First-principles data

When Nb4CoPt3Al4 (Pm) (-2.4% uniaxial strain along [010], other dimensions held) is calculated with DFT (PBEsol), the calculated band gap is 0.00 eV.
When rhombohedral Sc2SbS (R-3m, No. 166) is calculated with optB88-vdW, the volume is 21.5 Å³ per atom.